First-principles data

According to r2SCAN with independent particles and G0W0's gap, at long wavelengths, rutile germanium dioxide in P4_2/mnm, tetragonal (gap: G0W0, wavelength: 589, thickness: 500) has a n(0) (IPA) of 1.88 and a long-wavelength birefringence in the independent-particle approximation of 0.074. Experiment gives it a refractive index of 2.05 (tetragonal, rutile). Experiment gives GeO2 (hexagonal, P3121) a size of the birefringence of 0.04. According to r2SCAN with independent particles and HSE06's gap, at long wavelengths, CeSiO4 in I41/amd (gap: HSE06, wavelength: 589, thickness: 500) has a n(0) (IPA) of 2.07 and a long-wavelength birefringence in the independent-particle approximation of 0.051. According to r2SCAN+U with independent particles and HSE06's gap, at long wavelengths, monoclinic Mg3FeO4 in C2/m, monoclinic (gap: HSE06, wavelength: 589, thickness: 500) has a n(0) (IPA) of 1.82 and a long-wavelength birefringence in the independent-particle approximation of 0.015. At the r2SCAN with independent particles and HSE06's gap, at long wavelengths level, La3Al5O12 in Ia-3d (gap: HSE06, wavelength: 589, thickness: 500) shows a n(0) (IPA) of 1.84 and a long-wavelength birefringence in the independent-particle approximation of 0.000.